First-principles data

Experimentally, Cl2NbS2 (C2/m) has a band gap of 1.89 eV (single crystal, 298 K, indirect, optical absorption). With G0W0 with spin-orbit coupling, we obtain for Cl2NbS2 in C2/m a calculated energy band gap of 2.7 eV.